Simulation summary

- CoMnS2 in I-42d, no. 122: r2SCAN bulk modulus B 65 GPa
- AcO in F-43m, no. 216: r²SCAN+rVV10 bulk modulus B 82 GPa
- Ir8Zn4GaSi3 in I4/mmm, no. 139: r2SCAN bulk modulus B 265 GPa
- Ba5Ru8O24(O2)2 in C2/m, no. 12: r2SCAN bulk modulus B 88 GPa
- ScIn2GaN4 in Pmn2_1, no. 31: r2SCAN bulk modulus B 154 GPa
- MgFe5O9 in P-1: r²SCAN+U bulk modulus B 193 GPa
- Sc2Zr3Ge5 in Cmcm, no. 63: r2SCAN bulk modulus B 115 GPa
- Zr12Sn2TcSiO32 in C2, no. 5: r2SCAN bulk modulus B 188 GPa
- Hf3SiN in Cmcm: r2SCAN bulk modulus B 186 GPa
- zvyagintsevite (Pd3Pb): r2SCAN bulk modulus B 146 GPa
- Li29MgZnO(CN2)15(NH2) in Cm: r²SCAN+rVV10 bulk modulus B 51 GPa
- La2AsO2 in P-3m1, no. 164: r2SCAN bulk modulus B 91 GPa
- BaLa9Ge2S8 in P4/nmm, no. 129: r2SCAN bulk modulus B 71 GPa
- FeReO5 in P4/n, no. 85: r²SCAN+U+rVV10 bulk modulus B 39 GPa
- NaCo3O6 in Cmcm: r2SCAN bulk modulus B 79 GPa
- antimony pentoxide (Sb2O5) in Pnma, no. 62: r2SCAN bulk modulus B 151 GPa